mBEEF predicts that intermetallic V₄Ni₃ (space group P6/mmm) has a calculated bandgap of 0.00 eV. LDA predicts that YGeS (space group P4/nmm) has an average DOS within approximately ±0.2 eV of the Fermi level of 0.343 states/eV per atom. r2SCAN gives the (110) intermetallic TiPdCuIn surface (space group F-43m) (d_slab = 4.4 Å) an average DOS within approximately ±0.2 eV of the Fermi level of 0.852 states/eV per atom. HISS gives the (101) intermetallic La₅In₃ surface (space group I4/mcm) (d_slab = 8.3 Å) a work function of 3.22 eV. r²SCAN+D3(BJ) gives the zirconium titanium vanadium sulfide Zr₂TiVS₈ (space group P2/m) an average DOS within approximately ±0.4 eV of the Fermi level of 0.261 states/eV per atom, a spin polarisation near the Fermi level of 70.09 % and a largest single-site spin moment (m_max) of 1.244 Bohr magnetons. r2SCAN gives a Tl dopant on a Ga site in intermetallic VGa₂Al₈ (space group P-1) (site fraction 1/6) a substitution energy E_sub of 1.40 eV. r2SCAN predicts that the (010) intermetallic Sr₂CaAu surface (space group Pnma) (d_slab = 10.3 Å) has a mean NN distance of 3.106 Å, a film thickness (nucleus to nucleus) of 8.772 Å and a minimum atomic pair distance r_min of 3.027 Å. LDA gives a Cd dopant on an In site in intermetallic Ag₃In (space group C2/m) (site fraction 1/8) an average DOS within approximately ±0.4 eV of the Fermi level of 0.306 states/eV per atom. PBEsol gives the (100) intermetallic Sc₂Pt₂Ga surface (space group Immm) (d_slab = 8.5 Å) a work function of 4.25 eV. r2SCAN gives a Li dopant on a Ru site in intermetallic Ru₂Al₃ (space group I4/mmm) (with 25% lithium) a lattice parameter a of 3.067 Å, a c-axis length of 14.61 Å, a mean distance between the dopant and its 14 nearest neighbours of 2.798 Å and a per-atom volume change ΔV/V_0 of 1.615 %. LDA gives neutral antisite Al on the Ti sublattice (site 2 of 3) in intermetallic Ti₃TaCoAl₅ (space group P4mm) (40-atom supercell, referenced to the pure elements) (remark: doubtful: it includes the strain energy of another functional's geometry) an E_f of 0.39 eV. GW (G₀W₀@r²SCAN) predicts that a neutral missing Te atom (site 2 of 6) in cadmium mercury zinc telluride Cd₃HgZn₂Te₆ (space group P1) (36 atoms/cell) has a calculated maximum bandgap in the neighbourhood of the Fermi energy of 1.705 eV and a calculated gap between the highest occupied and lowest unoccupied levels of 1.705 eV. optB88-vdW gives In substituting for Mg in Sr4Mg3 (space group Cmmm) (1 in 12) (remark: doubtful: it includes the strain energy of another functional's geometry) a substitution energy E_sub of -0.72 eV. r2SCAN predicts that a neutral missing Si atom in cobalt zinc silicide Co₄ZnSi₃ (space group R3) (32-atom supercell, referenced to the pure elements) (remark: doubtful) has an E_f of 3.17 eV. HSE06 predicts that a W dopant on a Mo site (next to 6 Mo and 2 Ta) in intermetallic TaMo₈ (space group I4/mmm) (site fraction 1/24) has an average DOS within approximately ±0.4 eV of the Fermi level of 0.427 states/eV per atom. r2SCAN predicts that a (111) slab of intermetallic VPd₃ (≈11 Å thick, Pd → Zn substitution at the outermost Pd sites) has an average DOS within approximately ±0.2 eV of the Fermi level of 0.724 states/eV per atom, a spin polarisation near the Fermi level of 38.47 % and a largest single-site spin moment (m_max) of 2.552 Bohr magnetons. AM05 predicts that MgCdCuZn₃O₆ (space group P3) has a magnetic moment of 0.08 μB per atom. r2SCAN predicts that Al8C3N4 (space group R-3m) has a lattice parameter a of 3.213 Å and a c-axis length of 55.37 Å. When Al8C3N4 (R-3m) is measured, a = 3.211, c = 55.08 Å (X-ray diffraction). MACE-MPA-0 (machine-learned potential) predicts that Lu4Zr3TiO14 (space group R-3m) has an arithmetic mean of the Voigt and Reuss shear moduli of 90.72 GPa, a Young's modulus E in the Hill approximation of 231.9 GPa, a Γ-point frequency of the computational cell's topmost phonon branch of 777.2 cm^-1, a ν (Hill average) of 0.278, a v_L (polycrystal) of 6.300 km/s and a polycrystalline shear wave velocity of 3.491 km/s. r2SCAN predicts that neutral O in an interstitial position in cesium rubidium mercury fluoride CsRbHgF₆ (space group P3m1) (27 atoms/cell) has an average DOS within approximately ±0.4 eV of the Fermi level of 0.498 states/eV per atom. PBEsol predicts that intermetallic Zr₁₂Ag₂ZnGa (space group Fm-3) has an average DOS within approximately ±0.4 eV of the Fermi level of 0.986 states/eV per atom and a formation energy referenced to the Pm-3 phases of Zr₆AgGa and Zr₆AgZn of -0.466 meV/atom. r2SCAN gives a neutral Cu-on-Al antisite (next to 2 Al, 4 Cu and 6 Ta) in Ta3WCu4Al4 (space group Cm) (36-atom cell) (remark: doubtful: the average over energy may be far from the value at the Fermi level itself, and can even change the other way) an average DOS within approximately ±0.4 eV of the Fermi level of 0.491 states/eV per atom. r²SCAN+D4 predicts that a freestanding sheet of silver(II) hexafluoroantimonate (AgSb₂F₁₂) (space group P-1) (layer count 2) has an average DOS within approximately ±0.2 eV of the Fermi level of 0.338 states/eV per atom. optB88-vdW gives ordered Sn₀.₅Si₀.₅ (space group P2₁) an atomic volume of 25.0 Å³ per atom.